Calculated properties

At the SevenNet-0 (machine-learned potential) level, rhombohedral YGaCl<sub>6</sub> in R-3 shows a lowest optical phonon at the zone centre (negative if imaginary) of 81.42 cm⁻¹.
According to rVV10, C20H14N2S6 in P21/c (at 1.5 GPa) has a lowest optical phonon at the zone centre (negative if imaginary) of 38.19 cm⁻¹.
At the PET-OMAD-S (machine-learned potential) level, monoclinic Cu<sub>3</sub>AgZn<sub>2</sub>Si<sub>2</sub>Se<sub>8</sub> in C2 shows a lowest optical phonon at the zone centre (negative if imaginary) of 36.44 cm⁻¹.
According to MACE-MPA-0 (machine-learned potential), hexagonal Y<sub>3</sub>NiIn<sub>5</sub> in P-62m has a lowest optical phonon at the zone centre (negative if imaginary) of 69.15 cm⁻¹.
At the PET-OMat-S (machine-learned potential) level, CuMoO4 in C2/c shows a lowest optical phonon at the zone centre (negative if imaginary) of 116.0 cm⁻¹.
At the PBEsol+D3 level, cubic CsNa<sub>2</sub>P in Fm-3m shows a lowest optical phonon at the zone centre (negative if imaginary) of 83.90 cm⁻¹.
According to PET-OMat-S (machine-learned potential), tetragonal CoIrSi<sub>4</sub> in P4/mmm has a lowest optical phonon at the zone centre (negative if imaginary) of 132.4 cm⁻¹.
At the SevenNet-0 (machine-learned potential) level, hexagonal BaHOI in P6<sub>3</sub>mc shows a lowest optical phonon at the zone centre (negative if imaginary) of 22.52 cm⁻¹.
According to SevenNet-0 (machine-learned potential), SrCaCo4Al4N8 in P1 has a lowest optical phonon at the zone centre (negative if imaginary) of 49.33 cm⁻¹.
At the DFT-LDA level, tetragonal MnCoHfSi<sub>2</sub> in I-4m2 shows a lowest optical phonon at the zone centre (negative if imaginary) of 120.8 cm⁻¹.
According to SevenNet-l3i5 (machine-learned potential), hexagonal IrCo<sub>11</sub> in P-62m has a lowest optical phonon at the zone centre (negative if imaginary) of 70.00 cm⁻¹.
At the EAM (force field) level, orthorhombic MoCo<sub>5</sub>PtAl in Amm2 shows a lowest optical phonon at the zone centre (negative if imaginary) of 76.81 cm⁻¹.
At the HSE06 hybrid DFT level, tetragonal Ba<sub>2</sub>GaNbO<sub>6</sub> in P4/mmm (-2.4% uniaxial deformation along [100]) shows a lowest optical phonon at the zone centre (negative if imaginary) of -165.8 cm⁻¹.
According to DFT (PBEsol), rhombohedral Li<sub>3</sub>CrO<sub>3</sub>H<sub>3</sub> in R3 has a lowest optical phonon at the zone centre (negative if imaginary) of 146.9 cm⁻¹, a mean electronic relative permittivity of 4.760 and a long-wavelength refractive index (mean over directions) of 2.182.
According to HSE06 hybrid DFT, trigonal MgZrN<sub>2</sub> in P3m1 has a lowest optical phonon at the zone centre (negative if imaginary) of 155.9 cm⁻¹.
At the MACE-MPA-0 (machine-learned potential) level, orthorhombic Sb<sub>4</sub>N<sub>6</sub>O in Pnnm shows a lowest optical phonon at the zone centre (negative if imaginary) of 41.94 cm⁻¹.
According to PET-OMat-S (machine-learned potential), tetragonal Sc<sub>4</sub>FePd in P4/mmm has a lowest optical phonon at the zone centre (negative if imaginary) of 64.77 cm⁻¹.
At the MACE-MPA-0 (machine-learned potential) level, rhombohedral TaNb<sub>2</sub>W<sub>4</sub>Cr in R-3m shows a lowest optical phonon at the zone centre (negative if imaginary) of 113.6 cm⁻¹.
At the MACE-MPA-0 (machine-learned potential) level, trigonal In<sub>2</sub>PAs in P3m1 shows a lowest optical phonon at the zone centre (negative if imaginary) of 39.62 cm⁻¹.
According to EAM (force field), rhombohedral Mo<sub>3</sub>Co<sub>3</sub>Al<sub>2</sub> in R32 has a lowest optical phonon at the zone centre (negative if imaginary) of 87.89 cm⁻¹.
According to PET-OMAD-S (machine-learned potential), Sr2Ca2Sb2S in I4/mmm has a lowest optical phonon at the zone centre (negative if imaginary) of 48.87 cm⁻¹.
According to SevenNet-0 (machine-learned potential), Sc5Bi4Se in I4/mmm has a lowest optical phonon at the zone centre (negative if imaginary) of 20.28 cm⁻¹.
According to r2SCAN meta-GGA, SrMoTeO6 in P312 has a lowest optical phonon at the zone centre (negative if imaginary) of -204.2 cm⁻¹.
At the DFT-LDA level, hexagonal palladium(II) sulfide (PdS) in P6<sub>3</sub>/mmc (-1% biaxial strain parallel to (0001)) shows a lowest optical phonon at the zone centre (negative if imaginary) of 103.0 cm⁻¹.
According to SevenNet-0 (machine-learned potential), monoclinic Rb<sub>2</sub>BaZn<sub>2</sub>S<sub>4</sub> in C2/m has a lowest optical phonon at the zone centre (negative if imaginary) of 38.90 cm⁻¹.
At the SevenNet-l3i5 (machine-learned potential) level, tetragonal Sc<sub>2</sub>PdGa<sub>2</sub> in P4/mbm shows a lowest optical phonon at the zone centre (negative if imaginary) of 52.20 cm⁻¹.
According to SevenNet-l3i5 (machine-learned potential), monoclinic Ca<sub>4</sub>N<sub>4</sub>ClF in C2 has a lowest optical phonon at the zone centre (negative if imaginary) of 33.29 cm⁻¹.
At the EAM (force field) level, monoclinic PdFe<sub>6</sub> in C2/m shows a lowest optical phonon at the zone centre (negative if imaginary) of 130.8 cm⁻¹.
At the DFT (PBEsol) level, RuNiCo4 in C2/m shows a lowest optical phonon at the zone centre (negative if imaginary) of -88.04 cm⁻¹.
According to PET-OMat-S (machine-learned potential), tetragonal Cs<sub>2</sub>GeClBr<sub>5</sub> in I4mm has a lowest optical phonon at the zone centre (negative if imaginary) of 26.29 cm⁻¹.
According to DFT (PBEsol), CsAuHgSe2 in Cmme has a lowest optical phonon at the zone centre (negative if imaginary) of 28.09 cm⁻¹, a mean electronic relative permittivity of 6.927 and a long-wavelength refractive index (mean over directions) of 2.632.
When unstrained SiC (3C, F-43m) is measured, the electronic permittivity is 6.38 (298 K). When unstrained SiC (phase not stated) is measured, the size of the birefringence is 0.043 (visible). When unstrained SiC (β, F-43m) is measured, the refractive index is 2.63 (at 589 nm). According to AM05, 3C-carborundum (-1% biaxial strain parallel to (111)) has a lowest optical phonon at the zone centre (negative if imaginary) of 797.2 cm⁻¹, a mean electronic relative permittivity of 7.007, a long-wavelength refractive index (mean over directions) of 2.647 and a birefringence (extraordinary less ordinary index) of 0.016.